Simulation summary

SnY4Te3 [Cmmm, No. 65], wavelength: 300, thickness: 10; r2SCAN, from the optical spectrum; plasma frequency of the Drude term: 4.44 eV
OsMgSr2O6 [I4/m, No. 87]; r2SCAN, from the optical spectrum; plasma frequency of the Drude term: 1.93 eV
CdNa8 [I4/mmm, No. 139]; r2SCAN+rVV10, from the optical spectrum; plasma frequency of the Drude term: 4.47 eV
PbTaS2 [P-6m2]; r2SCAN, from the optical spectrum; plasma frequency of the Drude term: 4.25 eV